Simulation summary

MgCd4O5 (I4/m)
functional: r2SCAN
mean force-constant self-term for Mg: 109 N/m
mean force-constant self-term for Cd: 144 N/m
mean force-constant self-term for O: 120 N/m